DFT results

Cd4MgO5 [I4/m], uniaxial [100] strain of +2%, laterally clamped by r2SCAN => stress along the uniaxial loading direction (positive for tension) 4.039 GPa
CoV [Pm-3m], uniaxial strain ∥ [111]: +1.5% by r2SCAN => stress along the uniaxial loading direction (positive for tension) 4.304 GPa
Ir3Co [I4/mmm], +2% uniaxial strain along [001], other dimensions held by PBEsol => stress along the uniaxial loading direction (positive for tension) 10.61 GPa
SnPbSeTe [P4mm], uniaxial strain ∥ [001]: +3% by PBEsol => stress along the uniaxial loading direction (positive for tension) 1.658 GPa
PtSn4-type Sn4Ir, uniaxial strain ∥ [001]: -2% by PBEsol => stress along the uniaxial loading direction (positive for tension) -2.568 GPa
Sn3Pb3S4Se2 [P3m1], uniaxial strain ∥ [11-20]: -3% by r2SCAN => stress along the uniaxial loading direction (positive for tension) -1.562 GPa
AlIn4N4As [R3m], uniaxial strain ∥ [0001]: -1.2% by PBEsol => stress along the uniaxial loading direction (positive for tension) -2.096 GPa
In2Cu3SnSb3 [Cm], -1.5% uniaxial strain along [010] by PBEsol => stress along the uniaxial loading direction (positive for tension) -0.328 GPa
Cd4Pb6Se4TeS5 [Pm], uniaxial [100] strain of -4.5%, laterally clamped by PBEsol => stress along the uniaxial loading direction (positive for tension) -4.926 GPa
PtCu4Ag2 [Imm2], uniaxial [100] strain of +3.6%, laterally clamped by EAM (force field) => stress along the uniaxial loading direction (positive for tension) 5.750 GPa
orthorhombic-I HfO2 [Pbca], +2% uniaxial strain along [100] by r2SCAN => stress along the uniaxial loading direction (positive for tension) 7.125 GPa
perovskite-type Mn4C, uniaxial strain ∥ [001]: +3.6% by PBEsol (remark: doubtful) => stress along the uniaxial loading direction (positive for tension) 15.92 GPa